DFT results

palladium niobium sulfide PdNb2S6 (C2/m) | optB88-vdW | volume: 19.8 Å³ per atom
scandium niobate (ScNbO4) (C2/m) | DFT-LDA | volume: 13.1 Å³ per atom